Simulation summary

* Zr2CuAs3 (P-4m2): N12 incompressibility 126 GPa
* BiNi2In4Ag2Sb3 (C2): MACE-MPA-0 (machine-learned potential) E_f 0.1 eV/atom
* magnesium germanium diarsenide (MgGeAs2) (Pna21): SG4 calculated bandgap 0.8 eV
* MoW2HfSi4 (Pm): PBEsol bulk resistivity at room temperature 76 micro-ohm cm
* Mg2CdHgS3Se (Pm): r2SCAN calculated smallest direct gap 1.606 eV
* Ga3Sc4Si5 (Cm): r2SCAN+D3(BJ) mean density of states in a window of roughly ±0.4 eV centred on EF 0.443 states/eV per atom
* Zn2RhCa (R3m): HSE06 wavenumber of the lowest-lying optical phonon at the Brillouin zone centre (negative if imaginary) 69.35 cm⁻¹
* TaIrGe (F-43m), +0.8% biaxial strain in the (110) plane: r2SCAN ρ_calc 13.67 g/cm3, mean NN distance 2.593 Å, shortest Ta nearest-neighbour distance 2.593 Å, longest Ta bond length in the first coordination shell 2.608 Å, strain component in the direction normal to (110) -0.714 %
* AgCNS (Pnnm), +1.5% equibiaxial strain in (001): DD-RSH-CAM calculated smallest direct gap 4.955 eV
* MgSeO4 (I-4), +1.5% biaxial strain in the (001) plane: HSE06+BSE binding energy E_bind of the lowest momentum-direct exciton 2.971 eV, first bright exciton energy EX 4.700 eV, real part of the complex refractive index at 589 nm with excitonic effects 1.565
* GaMoOI4 (C2): rVV10 highest spin magnetic moment among all atomic sites 0.569 Bohr magnetons
* NbTiSiC (P63mc): r2SCAN V/N 13 Å³ per atom
* AuTi2B2 (Cmmm): PET-OMAD-S (machine-learned potential) V/N 11 Å³ per atom
* Pt2ZrGe3 (Pm): r2SCAN mean density of states in a window of roughly ±0.2 eV centred on EF 0.513 states/eV per atom, orientationally averaged unscreened plasma frequency 3.299 eV, orientationally averaged ρλ figure of merit 19.51 10⁻¹⁶ Ω m²
* Ir2RhSc (P4/mmm): N12-SX mean density of states in a window of roughly ±0.2 eV centred on EF 0.676 states/eV per atom, mean Fermi velocity ⟨vF⟩ 5.891 10⁵ m/s
* lithium scandium oxide (LiScO2) (I-42d): r2SCAN+D3(BJ) effective mass of electrons 1.01 m_0